crystal	symmetry	functional	computed minimum direct band gap [eV]	computed band gap with SOC [eV]
AuF3	R-3c	HSE06	2.28	1.50